Formula  Case  Functional  Remark  d_min(Ir–X), X = any neighbouring atom [Å]
an extra Ir atom in borophosphosilicate glass with three B and two P to 14 Si  charge 0, mean over cells' lowest sites  DFT (r2SCAN)  this method missed its lab check; the glass is a bond-switching model  1.93
extra Ir atom in porous organosilicate glass (SiCOH) with two methyl groups to three Si  q = +2, ensemble mean over amorphous models, lowest-energy site in each  DFT (r2SCAN)  this method missed its lab check; the glass is a bond-switching model  1.78
interstitial Ir in amorphous Hf2Si2O5N2  q = 0, ensemble mean over amorphous models, lowest-energy site in each  DFT (r2SCAN)  this method missed its lab check; a learned potential made the glass  2.07